Formula	Space group	Method	Formation energy per atom [eV atom⁻¹]
AlAs2Bi3Ga4	Imm2	HSE06 hybrid DFT	-0.18
ZrTiZn4	Pmmm	SevenNet-l3i5 (machine-learned potential)	-0.29